H interstitial in amorphous In-Ga-Zn-O (In:Ga:Zn = 5:1:3), Δμ = 0 relative to ½H2, E_F = CBM, sample 4 with 168 atoms by hybrid DFT (HSE06) (remark: a learned potential made the glass; the activation energy is too high, to judge by measurements) → formation plus migration energy for long-range diffusion, from the lowest-energy site, charge state +1 -0.16 eV
interstitial H in amorphous InGaZnO4 of low density (4.75 g/cm³), 168-atom sample no. 4, Fermi level at the conduction band minimum, against ½H2 by DD-PBE0 (remark: a learned potential made the glass; the activation energy is too high, to judge by measurements) → formation plus migration energy for long-range diffusion, from the lowest-energy site, charge state +1 0.87 eV
H_i defect in amorphous In-Si oxide, cation ratio In:Si = 14:1, Δμ = 0 relative to ½H2, E_F = CBM, sample 4 with 152 atoms by hybrid DFT (HSE06) (remark: a learned potential made the glass; the activation energy is too high, to judge by measurements on In-Ga-Zn oxides) → formation plus migration energy for long-range diffusion, from the lowest-energy site, charge state +1 -0.25 eV
H_i defect in amorphous In-Ti oxide, cation ratio In:Ti = 5:1, Δμ = 0 relative to ½H2, E_F = CBM, sample 3 with 155 atoms by DFT (r2SCAN) (remark: a learned potential made the glass; the activation energy is too high, to judge by measurements on In-Ga-Zn oxides) → formation plus migration energy for long-range diffusion, from the lowest-energy site, charge state +1 0.20 eV
interstitial H in amorphous In-Ga oxide (In:Ga = 1:1), 180-atom sample no. 1, Fermi level at the conduction band minimum, against ½H2 by hybrid DFT (HSE06) (remark: a learned potential made the glass; the activation energy is too high, to judge by measurements) → formation plus migration energy for long-range diffusion, from the lowest-energy site, charge state +1 0.13 eV
H interstitial in amorphous In-Ga-Zn-O (In:Ga:Zn = 2:3:1), Δμ = 0 relative to ½H2, E_F = CBM, sample 6 with 174 atoms by DD-PBE0 (remark: a learned potential made the glass; the activation energy is too high, to judge by measurements) → formation plus migration energy for long-range diffusion, from the lowest-energy site, charge state +1 0.82 eV
interstitial H in amorphous In-Zn oxide (In:Zn = 1:2), mean over samples, Fermi level at the conduction band minimum, against ½H2 by DFT (r2SCAN) (remark: a learned potential made the glass; the activation energy is too high, to judge by measurements) → formation plus migration energy for long-range diffusion, from the lowest-energy site, charge state +1 -0.22 eV
interstitial H in amorphous In-Ga-Zn oxide (In:Ga:Zn = 1:1:4), 156-atom sample no. 1, Fermi level at the conduction band minimum, against ½H2 by HSE06 (relaxed in HSE06) (remark: a learned potential made the glass; the activation energy is too high, to judge by measurements) → formation plus migration energy for long-range diffusion, from the lowest-energy site, charge state +1 0.26 eV
H_i defect in amorphous Sn-Zn oxide, cation ratio Sn:Zn = 1:1, Δμ = 0 relative to ½H2, E_F = CBM, sample 1 with 155 atoms by HISS (remark: a learned potential made the glass; the activation energy is too high, to judge by measurements on In-Ga-Zn oxides) → formation plus migration energy for long-range diffusion, from the lowest-energy site, charge state +1 0.49 eV
H interstitial in amorphous In-Si-Zn-O (In:Si:Zn = 3:1:2), average over samples, Fermi energy at the conduction band bottom, with respect to ½H2 by hybrid DFT (HSE06) (remark: a learned potential made the glass; the activation energy is too high, to judge by measurements on In-Ga-Zn oxides) → formation plus migration energy for long-range diffusion, from the lowest-energy site, charge state +1 0.24 eV
H_i defect in amorphous In-W oxide, cation ratio In:W = 5:1, Δμ = 0 relative to ½H2, E_F = CBM, sample 3 with 165 atoms by HSE06 (relaxed in HSE06) (remark: a learned potential made the glass; the activation energy is too high, to judge by measurements on In-Ga-Zn oxides) → formation plus migration energy for long-range diffusion, from the lowest-energy site, charge state +1 0.51 eV
interstitial H in amorphous In-Ga oxide (In:Ga = 1:2), 180-atom sample no. 1, Fermi level at the conduction band minimum, against ½H2 by HSE06 (relaxed in HSE06) (remark: a learned potential made the glass; the activation energy is too high, to judge by measurements) → formation plus migration energy for long-range diffusion, from the lowest-energy site, charge state +1 0.55 eV
interstitial H in amorphous In-Ga-Mg oxide (In:Ga:Mg = 1:1:1), 154-atom sample no. 6, Fermi level at the conduction band minimum, against ½H2 by HSE06 (relaxed in HSE06) (remark: a learned potential made the glass; the activation energy is too high, to judge by measurements on In-Ga-Zn oxides) → formation plus migration energy for long-range diffusion, from the lowest-energy site, charge state +1 0.70 eV